{"compound": "CH₂CH* dissociation into CH₂* and CH* on Ir(100)", "method": "RPBE//rev-vdW-DF2", "forward activation barrier from the adsorbed reactant [eV]": 0.80}